Simulation summary

Calculations on MgIrCuAl (space group F$\bar{4}$3m, cubic) with r²SCAN yield a lattice constant a of 6.056 Å. With r²SCAN, we obtain for TiTa$_{3}$O$_{6}$ (space group R$\bar{3}$, rhombohedral) a lattice constant a of 7.900 Å and a lattice constant c of 14.43 Å. With r²SCAN, we obtain for sodium at the calcium position (Na$_{\mathrm{Ca}}$) (11-fold site) in Ca$_{2}$Pd$_{3}$Sn$_{2}$ (space group R3m, rhombohedral) (12.5% Na) a lattice constant a of 4.728 Å, a lattice constant c of 22.93 Å, a mean distance from the doped site to its 11 nearest neighbours of 3.134 Å and a change in volume per atom of -0.999 %. Calculations on uranium-site niobium (Nb_U) in Fe2UP2 (space group I4/mmm) (substituted fraction x = 1/5) with PBEsol yield a lattice constant a of 3.725 Å, a lattice constant c of 9.201 Å, a mean distance from the doped site to its 16 nearest neighbours of 2.900 Å and a change in volume per atom of -1.793 %. With r²SCAN, we obtain for gallium at the aluminum position (Ga$_{\mathrm{Al}}$) in La$_{3}$Al$_{2}$ (space group P4/mbm, tetragonal) (12.5% Ga) a lattice constant a of 8.116 Å, a lattice constant c of 4.756 Å and a change in volume per atom of -0.673 %. Calculations on Y7Pd2Se2 (space group Imm2) with r²SCAN yield a lattice constant a of 3.905 Å, a lattice constant b of 15.32 Å and a lattice constant c of 9.457 Å. With HSE06, we obtain for Te substituting for S (site 1 of 3) in Ag2CdSiS4 (space group Pmn21) (6.25% Te) a lattice constant a of 7.727 Å, a lattice constant b of 7.152 Å, a lattice constant c of 6.661 Å, a mean distance from the doped site to its nearest neighbour of 2.473 Å and a change in volume per atom of 2.202 %. With r²SCAN, we obtain for Ti$_{4}$Ge$_{2}$SnPb (space group P2/m, monoclinic) a lattice constant a of 6.262 Å, a lattice constant b of 3.597 Å, a density of 7.018 g/cm³, a mean distance to the nearest neighbour of 2.625 Å and a mean distance from Sn to its 6 nearest neighbours of 2.894 Å.